Crystal & Space group & Theory & Density [g/cm³] & Energy above competing phases [meV/atom] \\
\hline
ErSeI & Pmmn & GGA-PBE & 5.16 & -16 \\